First-principles data

Calculations on Cr on Ga's site in zinc-blende GaP in F-43m (charge 0, spin 3/2, about C3v symmetry, nucleus: P with 3 Ga at 2.35 Å and 1 Cr at 2.38 Å, 2.38 Å from the atom with the most spin) with PBEsol on HSE06 geometries (remark: the isotropic part lacks core polarization; in a test radical the isotropic part was over 25% off the all-electron value) yield an isotropic ³¹P hyperfine coupling a of -15.2 MHz and an axial ³¹P hyperfine coupling b (A∥ = a + 2b) of 2.71 MHz.